First-principles data

Calculations on hexagonal ordered MnP0.5As0.5 (P-6m2) with DFT-PBE yield a DOS near EF (about ±0.2 eV) of 0.676 states/eV per atom, an average Fermi velocity of 3.144 10⁵ m/s, a spin polarization P close to the Fermi level of -31.01 % and a maximum spin magnetic moment on a single atom of 2.537 Bohr magnetons.